DFT results

2H-molybdenum diselenide, Se-site Cl ($\mathrm{Cl_{Se}}$) / HSE (remark: not converged with the cell's size; this method missed its lab check) / (0/+1) level relative to the valence band maximum: 0.92 eV / (0/+1) level's depth below the conduction band minimum: 0.49 eV
N on O's site in amorphous In-Ga-Zn oxide (In:Ga:Zn = 2:1:2), at an O site originally bonded to Ga at 1.80 Å, Zn at 1.96 Å, In at 2.10 Å / r²SCAN (remark: a learned potential made the glass; not checked against measurements, and a related check on crystals missed; one site in one model) / (−1/+1) level relative to the valence band maximum: 0.46 eV
one Sr atom dissolved in the fluorosilicate dielectric (SiOF) with 7% F, ground-state site in each structural model, averaged over models / DD-PBE0 on r2SCAN geometries (remark: not checked against measurements; the glass is a bond-switching model) / (0/+2) level relative to the valence band maximum: 7.17 eV
alpha-gallium oxide, Ga-site Ni ($\mathrm{Ni_{Ga}}$) / HSE (remark: less sure for a partly filled d or f shell; a charge may not be stable; the carriers may be the host's own; the host's gap may be too narrow; this method missed its lab check) / (+2/+3) level relative to the valence band maximum: 0.01 eV / (+2/+3) level's depth below the conduction band minimum: 4.63 eV / (+1/+2) level relative to the valence band maximum: 0.14 eV / (+1/+2) level's depth below the conduction band minimum: 4.50 eV
α-quartz GeO2 [P3121], Ru on Ge's site / r2SCAN with HSE06 band edges (remark: not converged with the cell's size; less sure for a partly filled d or f shell; an unsure finite-size correction; the carriers may be the host's own; a charge may not be stable; the host's gap may be too narrow) / (+2/+3) level relative to the valence band maximum: 0.44 eV / (+2/+3) level's depth below the conduction band minimum: 5.05 eV
atomic Ru incorporated interstitially in a-C:H ([H] = 36 at.%), ground-state site in each structural model, averaged over models / r2SCAN+rVV10 on r2SCAN geometries (remark: not checked against measurements; the glass is a bond-switching model; inside a band) / (+1/+2) level relative to the valence band maximum: -1.06 eV
silicon, Bi substitutional ($\mathrm{Bi_{Si}}$), net spin moment: 0 μB for charge +1, 1 μB for charge 0 / HISS (remark: depends on the cell's size; this method missed its lab check) / (0/+1) level relative to the valence band maximum: 1.40 eV / (0/+1) level's depth below the conduction band minimum: 0.02 eV [lab value: Si (Fd-3m): defect level below the conduction band = 0.069 eV (for Bi, donor, ground state), defect level below the conduction band = 0.071 eV (for Bi, donor, optical absorption or photoconductivity)]
4H-SiC [P63mc], interstitial C, net spin 1 μB at charge +1 and 2 μB at charge 0 / DD-r2SCAN (remark: the spin is unsure) / (0/+1) level relative to the valence band maximum: 1.60 eV / (0/+1) level's depth below the conduction band minimum: 1.90 eV
Ag adatom on free-standing phosphorene / dielectric-dependent range-separated hybrid r2SCAN (remark: depends on the cell's size; such values missed their lab check) / (−1/0) level relative to the valence band maximum: 2.04 eV / (−1/0) level's depth below the conduction band minimum: 0.11 eV / (0/-1) charge transition level relative to the vacuum level: -3.72 eV
α-Al2O3 [R-3c], F on O's site next to F on O's site, in its lowest form at each charge / DD-r2SCAN (remark: the pair may not be bound; its two charges lie on unlike sites or axes; not checked against measurements) / (0/+2) level relative to the valence band maximum: 7.97 eV / pressure coefficient of ε(+2/0) − E$_V$: 19 meV/GPa / pressure derivative of the (+2/0) level depth below the conduction-band minimum: 31 meV/GPa
tetragonal perovskite barium titanate, Ti-site As ($\mathrm{As_{Ti}}$) / DD-RSH-CAM (remark: the perfect host is probably unstable at 0 K; this method missed its lab check) / (−1/+1) level relative to the valence band maximum: 2.97 eV / (−1/+1) level's depth below the conduction band minimum: 1.39 eV
B-tantalum pentoxide [C2/c], interstitial Mo atom ($\mathrm{Mo_{i}}$) / DD-RSH-CAM (remark: a lower state may be missing; less sure for a partly filled d or f shell; this method missed its lab check) / (+4/+5) level relative to the valence band maximum: 2.66 eV / (+4/+5) level's depth below the conduction band minimum: 3.00 eV / (+3/+4) level relative to the valence band maximum: 3.12 eV / (+3/+4) level's depth below the conduction band minimum: 2.53 eV
gallium arsenide, Ga-site Cu adjacent to an interstitial H atom ($\mathrm{Cu_{Ga}}$–$\mathrm{H_{i}}$), most stable geometry for each charge state / DD-r2SCAN / (−1/0) level relative to the valence band maximum: 0.23 eV / pressure coefficient of ε(0/-1) − E$_V$: -3 meV/GPa / pressure derivative of the (0/-1) level depth below the conduction-band minimum: 116 meV/GPa
monoclinic hafnium oxide [P2$_1$/c], Hf-site Li ($\mathrm{Li_{Hf}}$), net spin moment: 1 μB for charge -2, 0 μB for charge -3 / r²SCAN (remark: one charge is never the lowest (negative U); this method missed its lab check) / (−3/−2) level relative to the valence band maximum: 0.68 eV / (−3/−2) level's depth below the conduction band minimum: 3.90 eV
zinc-blende InP [F-43m], P on In's site, in its lowest form at each charge / DD-r2SCAN / (+1/+2) level relative to the valence band maximum: 0.96 eV / pressure coefficient of ε(+2/+1) − E$_V$: 18 meV/GPa / pressure derivative of the (+2/+1) level depth below the conduction-band minimum: 70 meV/GPa
Se-substitutional Sn in freestanding ML 2H-WSe$_2$ / r2SCAN+rVV10 (remark: such values missed their lab check) / (−2/−1) level relative to the valence band maximum: 2.03 eV / (−2/−1) level's depth below the conduction band minimum: -0.32 eV / (-1/-2) charge transition level relative to the vacuum level: -3.32 eV